{"formula": "ordered BeZnS₁.₅Se₀.₅", "sg": "Pm", "xc": "DFT (r2SCAN)", "volume [Å³ per atom]": 17.6}